Computed values

HSE06 on r2SCAN geometries run on non-crystalline InGaZnO4, Zn atom (bonded to 4 O; 3.79 Å from the defect) at interstitial H (charge +1; as a hydroxyl; nearest metals Zn at 2.4 Å, Zn at 2.5 Å, Zn at 2.5 Å, In at 2.7 Å and Ga at 2.9 Å) (remark: such values missed their lab check; a learned potential made the glass; the sign means little, as η is near 1) finished: quadrupole coupling C_Q of ⁶⁷Zn = 24.5 MHz
r2SCAN+rVV10 run on one Zn atom on free-standing monolayer h-BN with a six-atom hole (one ring) whose 6 rim atoms each carry one H (remark: not checked against measurements) finished: barrier to pass through the sheet from where it lands = 1.47 eV
DFT-r2SCAN run on amorphous indium zinc oxide with an atomic In:Zn ratio of 1:3, O atom (bonded to 1 In and 2 Zn; 1.51 Å from the defect) at interstitial H (charge +1; as a hydroxyl; nearest metals Zn at 2.3 Å, Zn at 2.3 Å, Zn at 2.5 Å, Zn at 2.5 Å and In at 2.6 Å) (remark: not checked against measurements; a learned potential made the glass; without the cell's charged background, about 0.2 eV higher per unit of positive charge; with the core hole its sign may differ) finished: initial-state O 1s binding-energy shift (relative to its element's mean in the defect-free film) = -0.15 eV, initial-state O 1s binding-energy shift (relative to the same atom without the defect) = 0.38 eV
DFT-r2SCAN run on amorphous oxide with a metal composition of In:Ga:Zn = 2:1:1, O atom (bonded to 2 In and 1 Ga; 3.70 Å from the defect) at interstitial H (charge +1; as a hydroxyl; nearest metals Ga at 2.4 Å, In at 2.7 Å, In at 2.8 Å, Ga at 2.9 Å and Zn at 3.0 Å) (remark: not checked against measurements; a learned potential made the glass; without the cell's charged background, about 0.2 eV higher per unit of positive charge; with the core hole its sign may differ) finished: initial-state O 1s binding-energy shift (relative to its element's mean in the defect-free film) = -0.02 eV, initial-state O 1s binding-energy shift (relative to the same atom without the defect) = 0.01 eV
r2SCAN+rVV10//rev-vdW-DF2 run on reaction Cu(P(CH3)3)(acac)(g) + 3 Al(CH3)3(g) → CuAl2(s) + Al(acac)(CH3)2(g) + P(CH3)3(g) + 7/16 CH2CCHCCH(g) + 77/16 CH4(g), acac: acetylacetonate (remark: this method missed its lab check, putting depositions too far uphill) finished: electronic reaction energy = -3.52 eV, reaction free energy with each gas at 1 bar (200 °C) = -4.70 eV, reaction free energy with each gas at 1 bar (300 °C) = -4.94 eV, reaction free energy with each gas at 1 bar (400 °C) = -5.17 eV
LAK on r2SCAN geometries run on bulk SiGe (F-43m) in which 0.926% of the germanium sites are occupied by carbon (impurity density 2.2×10²⁰ cm⁻³), non-SOC calculation, ordered alloy host at its undoped r2SCAN lattice constants, periodic neutral impurity array (remark: not checked against measurements) finished: dopant scattering potential for electrons (rms matrix element times cell volume, between states 0.38 Å⁻¹ apart and 0.00 eV from the band edge) = 73 eV Å³
PBE0-D3(BJ) run on gaseous TeMe(OH) finished: Te-C distance (centre to ligand) = 2.127 Å, Te-O distance (centre to ligand) = 1.968 Å, intrinsic atomic orbital charge on the central Te = 0.58 e, Bader charge on the central Te = 0.77 e
optB86b-vdW on r2SCAN geometries run on WC [P-6m2], substitutional silicon on the tungsten site (remark: not checked against measurements) finished: solution energy (against bulk Si and bulk W) = 4.34 eV